Calculated properties

Crystal & Space group & Method & Net magnetic moment [μB/atom] \\
\hline
Ti8Co6PdPt & P2/m & DFT (r2SCAN) & 0.42 \\